First-principles data

At the OFR2 level, Ni5Al3 in Cmmm (+2% biaxial strain in (100), no Poisson relaxation) shows a density of states within about 0.2 eV of the Fermi level of 0.520 states/eV per atom, an energy relative to the unstrained cell of 10.28 meV/atom and a mean in-plane stress, positive in tension of 7.231 GPa.
At the LAK level, A15 Ta3Au (uniaxially strained by -0.5% along [001]) shows a density of states within about 0.2 eV of the Fermi level of 1.237 states/eV per atom.
According to HSE06, TiNbVW in F-43m has a density of states within about 0.2 eV of the Fermi level of 1.292 states/eV per atom and a mean Fermi velocity of 4.608 10⁵ m/s.
According to PBEsol, CdY3N in Pm-3m has a density of states within about 0.2 eV of the Fermi level of 0.819 states/eV per atom, a shear modulus (Hill average) of 62.85 GPa, a Young's modulus (Hill average) of 152.4 GPa, an elastic constant C11 of 175.7 GPa, an elastic constant C12 of 44.48 GPa and an elastic constant C44 of 61.07 GPa.